First-principles data

Calculations on the reaction NH2* → NH* + H* (ligand's decomposition on a metal; following NH3 → NH2* + H) on bare Ru(0001) (1.01 nm² cell) with r²SCAN+rVV10 yield a ZPE contribution to the activation energy of -0.16 eV and a ZPE(final state) − ZPE(initial state) of -0.15 eV. With r²SCAN+rVV10, we obtain for the reaction Ge2H6(g) → Ge2H5* + H* (dissociative adsorption) at two top atoms that surface each other across a trough (bare Si and bare Si) on otherwise H-terminated Si(110) (A = 1.25 nm² per surface cell) a ZPE(TS) − ZPE(adsorbed state) of -0.02 eV, a ΔZPE of the transition state relative to the separated reactants of -0.01 eV, a zero-point correction to E_ads before reaction of 0.02 eV and a ΔZPE of reaction (separated reactants → product) of 0.05 eV. Calculations on the reaction SiH4(g) + H* → SiH3* + H2(g) (exchange with a surface group; the molecule's Si atom gives one of its own H atoms to the leaving group, and takes the surface's) at a surface Ge atom on H-covered Ge(001)-2×1 (2.56 nm² cell) with r²SCAN+rVV10 yield a ZPE(TS) − ZPE(adsorbed state) of -0.13 eV, a ΔZPE of the transition state relative to the separated reactants of -0.09 eV, a zero-point correction to E_ads before reaction of 0.04 eV and a zero-point energy correction to the reaction energy from the separated reactants to the separated products of -0.09 eV. Calculations on the reaction MoCl5 → MoCl4* + Cl* (dissociative adsorption) on clean (0001) facet of α-phase Al2O3 (A = 1.37 nm² per surface cell) with r²SCAN+rVV10 (remark: the saddle covers only part of the step) yield a ZPE correction to the activation barrier, measured from the start of the path of -0.01 eV and a ΔZPE of the transition state relative to the separated reactants of 0.00 eV. With r²SCAN+rVV10, we obtain for the reaction SiH3CH3(g) → SiH2CH3* + H* (dissociative adsorption) at the two atoms of one dimer (bare Si and bare Si) on bare Si(001)-2×1 surface with one Sb atom occupying the closest equivalent top-layer position that has no bond to the site (A = 2.36 nm² per surface cell) a ZPE(TS) − ZPE(adsorbed state) of -0.01 eV, a ΔZPE of the transition state relative to the separated reactants of 0.01 eV, a zero-point correction to E_ads before reaction of 0.03 eV and a ΔZPE of reaction (separated reactants → product) of 0.04 eV. With r²SCAN+rVV10, we obtain for the etch step *NbOF2 + *F → NbOF3(g) (the Nb is an adatom, and takes F from the terrace) on Nb(110) with 7.3 F/nm² on the terrace (surface area of 1.23 nm² per cell) a zero-point-energy contribution to the activation barrier of 0.00 eV and a ZPVE correction to the reaction energy to the isolated products of 0.01 eV. With r²SCAN+rVV10, we obtain for the reaction O-ZrCl3* + H2O → O-ZrCl2(OH)* + HCl (co-reactant's ligand exchange; following O-H* + ZrCl4 → O-ZrCl3* + HCl; the grafted Zr is bonded to one O and one OH of the surface) on amorphous InGaZnO4 with 6.9 OH per nm² (1.16 nm² cell) (remark: one patch of a glass that a learned potential made; other bonds change too; the reference surface relaxed to a lower form) a ZPE(TS) − ZPE(adsorbed state) of -0.13 eV, a ΔZPE of the transition state relative to the separated reactants of -0.03 eV and a zero-point energy correction to the reaction energy from the separated reactants to the separated products of -0.08 eV. Calculations on the reaction NH3(g) → NH2* + H* (dissociative adsorption; NH2 goes to the Si atom and H to the C atom) at two bonded surface atoms (bare Si and bare C) on otherwise H-saturated 4H-SiC(11-20) (A = 1.07 nm² per surface cell) with r²SCAN+rVV10 yield a ZPE(TS) − ZPE(adsorbed state) of -0.15 eV, a ΔZPE of the transition state relative to the separated reactants of 0.01 eV, a zero-point correction to E_ads before reaction of 0.16 eV and a ΔZPE of reaction (separated reactants → product) of 0.09 eV. With r²SCAN+rVV10, we obtain for the ligand transfer O* + SF4 → O-SF3* + F*, which hands F to a top W atom (originally bonded to 5 O) on clean (001) facet of m-WO3 (surface area of 1.08 nm² per cell) a ΔE_ZPE for the barrier measured from the adsorbed state of -0.03 eV, a zero-point correction to the apparent activation barrier, measured from the separated reactants of 0.01 eV, a ΔZPE of adsorption before reaction of 0.04 eV and a ΔZPE of reaction (separated reactants → product) of 0.03 eV. With r²SCAN+rVV10, we obtain for the reaction O-W(NtBu)2(NMe2)* + H2O → O-W(NtBu)2(OH)* + HNMe2 (co-reactant's ligand exchange; following O-H* + W(NtBu)2(NMe2)2 → O-W(NtBu)2(NMe2)* + HNMe2; the grafted W is bonded to one O of the surface) on low-cristobalite SiO2(101) with 4.9 single silanol groups per square nanometre (A = 1.63 nm² per surface cell) a ZPE(TS) − ZPE(adsorbed state) of -0.05 eV, a ΔZPE of the transition state relative to the separated reactants of 0.05 eV, a zero-point correction to E_ads before reaction of 0.10 eV and a zero-point energy correction to the reaction energy from the separated reactants to the separated products of 0.09 eV. Calculations on the etch step (*Si)SiF3 + HF(g) + H2O(g) → *SiH + H2O(g) + SiF4(g) (HF breaking the last Si-Si back bond, with H2O as the proton's relay; once the site has reacted with 2 HF) on Si0.5Ge0.5(100)-(2×1), with one H on each dimer atom (initial bond lengths of one Si at the site: Si–F 1.58, 1.59 and 1.59 Å, Si–Si 2.33 Å, 1.22 nm² surface cell) with r²SCAN+rVV10 (remark: one random arrangement of the alloy) yield a ΔE_ZPE for the barrier measured from the adsorbed state of 0.01 eV, a zero-point correction to the apparent activation barrier, measured from the separated reactants of 0.17 eV, a zero-point correction to the co-adsorption energy of both molecules before reaction of 0.16 eV and a zero-point energy correction to the reaction energy, from separated reactants to separated products of 0.02 eV. With r²SCAN+rVV10, we obtain for the etch step *HfBr2 + HBr(g) → *HfBr2-Br + H (on 1 O) (HBr splitting its H-Br bond; once the site has reacted with 2 HBr) on bare amorphous HfO2 surface (surface area of 1.19 nm² per cell) (remark: one patch of a glass that a learned potential made) a zero-point correction to the activation barrier (from an intermediate) of -0.06 eV, a zero-point correction to the apparent activation barrier, measured from the separated reactants of 0.10 eV and a ΔZPE of adsorption before reaction of 0.05 eV. Calculations on the reaction O-Zr(C5H5)(NMe2)2* → O-Zr(C5H5)(NMeCH2)* + HNMe2 (hydrogen transfer between ligands; following O-H* + ZrCp(NMe2)3 → O-Zr(C5H5)(NMe2)2* + HNMe2; the grafted Zr is bonded to two O of the surface) on hydroxylated monoclinic ZrO2(-111) surface with a bridging OH density of 4.5 nm⁻² (A = 1.33 nm² per surface cell) with r²SCAN+rVV10 yield a ZPE contribution to the activation energy of -0.13 eV and a zero-point correction to ΔE_rxn, to the separated products of -0.10 eV. Calculations on the etch step *RhF3 + *F → RhF4(g) (the Rh is an adatom, and takes F from the terrace) on Rh(111) with 4.0 F/nm² on the terrace (surface area of 0.99 nm² per cell) with r²SCAN+rVV10 (remark: r2SCAN+rVV10's magnetism here may be an artefact) yield a zero-point-energy contribution to the activation barrier of -0.01 eV. Calculations on the reaction Mg(C5H5)2(g) → MgC5H5* + C5H5* (dissociative adsorption; MgC5H5 goes to the N atom and C5H5 to the Ga atom) at two top atoms that surface each other across a trough (bare Ga and bare N) on clean (10-10)-oriented GaN surface (A = 1.32 nm² per surface cell) with r²SCAN+rVV10 (remark: crowded by its periodic images; the saddle covers only a later part of the step) yield a ZPE correction to the activation barrier, measured from the start of the path of -0.02 eV and a ΔZPE of the transition state relative to the separated reactants of -0.03 eV. Calculations on the reaction SiH2* → SiH* + H* (decomposition of an adsorbed fragment; the group's H moves to a surface Ge atom that is two bonds from its site) bridging the two atoms of one dimer (Ge and Sn) on otherwise bare Ge(001)-(2×1) (A = 2.56 nm² per surface cell) with r²SCAN+rVV10 (remark: the surface rearranged as it relaxed) yield a ZPE correction to the activation barrier, measured from the start of the path of -0.08 eV and a ZPE(final state) − ZPE(initial state) of -0.02 eV. Calculations on the reaction N-InMe2* + NH3 + NH3 → N-InMe(NH2)* + CH4 + NH3 (co-reactant's ligand exchange; following N-H* + InMe3 → N-InMe2* + CH4; the grafted In is bonded to one N and two NH2 of the surface) on β-phase Si3N4(0001) with surface group densities of 6.0 nm⁻² (NH2) and 6.0 nm⁻² (NH) (A = 1.50 nm² per surface cell) with r²SCAN+rVV10 yield a ZPE(TS) − ZPE(adsorbed state) of -0.17 eV, a ΔZPE of the transition state relative to the separated reactants of -0.02 eV, a zero-point correction to the co-adsorption energy of both molecules before reaction of 0.15 eV and a zero-point energy correction to the reaction energy from the separated reactants to the separated products of 0.00 eV. With r²SCAN+rVV10, we obtain for the reaction SiMe2(NMe2)2 → SiMe2(NMe2)* + NMe2* (dissociative adsorption) on adsorbate-free TiN(100) (A = 1.16 nm² per surface cell) (remark: crowded by its periodic images; its electronic state is in doubt) a ZPE(TS) − ZPE(adsorbed state) of -0.04 eV. Calculations on the reaction O-H* + ZnMe2 → O-ZnMe* + CH4 (first ligand exchange) on β-phase Ga2O3(010) surface after hydroxylation, with areal densities of 5.8 nm⁻² for terminal OH and 5.8 nm⁻² for bridging OH (A = 1.37 nm² per surface cell) with r²SCAN+rVV10 yield a ZPE(TS) − ZPE(adsorbed state) of -0.13 eV, a ΔZPE of the transition state relative to the separated reactants of -0.09 eV, a zero-point correction to E_ads before reaction of 0.03 eV and a zero-point energy correction to the reaction energy from the separated reactants to the separated products of -0.01 eV. Calculations on the reaction Si2H6(g) → Si2H5* + H* (dissociative adsorption; Si2H5 goes to the Ge atom and H to the Si atom) at the two atoms of one dimer (bare Si and bare Ge) on clean Si0.75Ge0.25(001)-(2×1) strained to Si (−1.0%) (A = 2.36 nm² per surface cell) with r²SCAN+rVV10 (remark: one random arrangement of the alloy) yield a ZPE(TS) − ZPE(adsorbed state) of -0.02 eV, a ΔZPE of the transition state relative to the separated reactants of 0.00 eV, a zero-point correction to E_ads before reaction of 0.02 eV and a ΔZPE of reaction (separated reactants → product) of 0.03 eV. Calculations on the reaction RuCp2 → Ru(C5H5)* + C5H5* (dissociative adsorption) on bare Pt(111) (1.07 nm² cell) with r²SCAN+rVV10 (remark: its electronic state is in doubt; the saddle covers only a later part of the step) yield a ZPE correction to the activation barrier, measured from the start of the path of -0.04 eV and a ΔZPE of the transition state relative to the separated reactants of -0.09 eV. With r²SCAN+rVV10, we obtain for the ligand transfer F* + Si(CH3)4 → CH3* + SiF(CH3)3, which hands CH3 to a top La atom (originally bonded to 9 F) on LaF3(0001) (surface area of 1.33 nm² per cell) a ΔE_ZPE for the barrier measured from the adsorbed state of -0.03 eV, a zero-point correction to the apparent activation barrier, measured from the separated reactants of 0.02 eV and a ΔZPE of adsorption before reaction of 0.05 eV. Calculations on the reaction AsH2C(CH3)3(g) → AsHC(CH3)3* + H* (dissociative adsorption; AsHC(CH3)3 goes to the Al atom and H to the As atom) at two bonded surface atoms (bare Al and bare As) on clean AlAs(110) (1.36 nm² cell) with r²SCAN+rVV10 yield a ZPE(TS) − ZPE(adsorbed state) of -0.11 eV, a ΔZPE of the transition state relative to the separated reactants of -0.08 eV, a zero-point correction to E_ads before reaction of 0.02 eV and a ΔZPE of reaction (separated reactants → product) of 0.00 eV. Calculations on the etch step *AlBr + *Br → AlBr2(g) (the Al is an adatom, and takes Br from the terrace) on RuAl(110) with 1.0 Br per nm² on the terrace (surface area of 1.00 nm² per cell) with r²SCAN+rVV10 (remark: its electronic state is in doubt; r2SCAN+rVV10's magnetism here may be an artefact) yield a zero-point-energy contribution to the activation barrier of 0.00 eV. Calculations on the etch step *AgCl + *Cl → AgCl2(g) (the Ag is an adatom, and takes Cl from the terrace) on Ag(111) with 3.5 Cl/nm² on the terrace (surface area of 1.15 nm² per cell) with r²SCAN+rVV10 yield a zero-point-energy contribution to the activation barrier of 0.00 eV. Calculations on the reaction H* + H* → H2(g) (recombinative desorption) at the two atoms of one dimer (Si-H and Si-H) on otherwise clean (2×1)-Si(001) with a lone As atom right below the active site (A = 2.36 nm² per surface cell) with r²SCAN+rVV10 yield a ZPE contribution to the activation energy of -0.11 eV and a zero-point correction to ΔE_rxn, to the separated products of -0.17 eV. Calculations on the reaction H* + H* → H2(g) (recombinative desorption) at two bonded surface atoms (Ga-H and N-H) on otherwise clean Al0.5Ga0.5N(10-10) (1.27 nm² cell) with r²SCAN+rVV10 (remark: one random arrangement of the alloy) yield a ZPE contribution to the activation energy of -0.15 eV and a zero-point correction to ΔE_rxn, to the separated products of -0.23 eV. Calculations on the etch step SF6(g) → F (on 1 Ti) + SF5 (on 1 O) (SF6 breaking its S-F bond) on bare anatase TiO2(101) (1.16 nm² cell) with r²SCAN+rVV10 yield a ΔE_ZPE for the barrier measured from the adsorbed state of -0.06 eV, a zero-point correction to the apparent activation barrier, measured from the separated reactants of -0.05 eV, a ΔZPE of adsorption before reaction of 0.01 eV and a ΔZPE of reaction (separated reactants → product) of 0.00 eV. Calculations on the etch step *WOCl3 + *Cl → WOCl4(g) (the W is an adatom, and takes Cl from the terrace) on W(110) with 5.3 Cl/nm² on the terrace (surface area of 1.13 nm² per cell) with r²SCAN+rVV10 yield a zero-point-energy contribution to the activation barrier of -0.01 eV and a ZPVE correction to the reaction energy to the isolated products of -0.02 eV.